| formula | symmetry | theory | hyperbolic bandwidth [eV] | average interband contribution to Im(ε) in the 800–2500 nm range |
|---|---|---|---|---|
| RhZnGa | No. 47 | r2SCAN meta-GGA | 0.00 | 6.9 |
| SrAg2Ga3 | No. 63 | r2SCAN meta-GGA | 0.00 | 38 |
| ordered Sr0.5Ca0.5Ge2 | No. 71 | r2SCAN meta-GGA | 0.40 | 21 |
| CaPt2AlGe | No. 129 | r2SCAN meta-GGA | 0.00 | 38 |
| Pr2MgNi2 | No. 127 | r2SCAN meta-GGA | 0.00 | 47 |
| Mg4PdPt15 | No. 123 | r2SCAN meta-GGA | 0.00 | 58 |
| HfNbPd | No. 129 | r2SCAN meta-GGA | 0.00 | 42 |
| La2CoAgIn | No. 123 | r2SCAN meta-GGA | 0.00 | 40 |
| Ga5Al | I4/mcm | r2SCAN meta-GGA | 0.00 | 98 |
| C11b Zr2Cu | - | r2SCAN meta-GGA | 0.00 | 43 |
| Sc4SbS3 | P63/mmc | r2SCAN meta-GGA | 0.00 | 33 |
| Gd2Cu2Tl | No. 65 | r2SCAN meta-GGA | 0.00 | 30 |
| Ca3RhPd2 | No. 65 | r2SCAN meta-GGA | 0.00 | 38 |
| LaNi4Cu | No. 187 | r2SCAN meta-GGA | 0.00 | 44 |
| SrAg2ZnAl | No. 44 | r2SCAN meta-GGA | 0.00 | 32 |
| ScHfCu6 | Pmm2 | r2SCAN meta-GGA | 0.00 | 32 |